Simulation summary

## molybdenum (Mo) (Im-3m, no. 229), Al-Cl complex formed by replacing two Mo atoms with one Al and one Cl, 108-site cell, d_pair = 2.85 Å, site-to-site distance 3.15 Å, 4 host neighbors in common
r2SCAN results
relaxation volume difference ΔΩ_rel (pair minus sum of isolated defects): 0.1 Å³
maximum host-atom displacement: 0.05 angstrom
Al Bader charge: 1.02 e
minimum Al-Mo distance: 2.70 angstrom
off-centre shift of aluminum relative to its lattice site: 0.14 angstrom
Cl Bader charge: -0.82 e

## iridium (Ir) (Fm-3m, no. 225), interstitial H paired with Ti substituting for Ir, 108-site supercell, pair separation 2.04 Å, 4 common host neighbors, H coordinated by 5 Ir
r2SCAN results
relaxation volume difference ΔΩ_rel (pair minus sum of isolated defects): -0.2 Å³
maximum host-atom displacement: 0.06 angstrom
Ti Bader charge: 1.57 e
minimum Ti-Ir distance: 2.67 angstrom
off-centre shift of titanium relative to its lattice site: 0.06 angstrom
H Bader charge: -0.06 e

## Ru (P63/mmc), Cl-Cl pair (Cl off-centre on a vacant Ru site), 96-site supercell, 2.84 Å apart, on lattice sites 2.71 Å apart, sharing no host neighbours, each Cl beside 3 Ru
r2SCAN results
relaxation volume difference ΔΩ_rel (pair minus sum of isolated defects): 0.0 Å³
maximum host-atom displacement: 0.13 angstrom
Cl Bader charge: -0.48 e
minimum Cl-Ru distance: 2.30 angstrom
off-centre shift of chlorine relative to its lattice site: 0.56 angstrom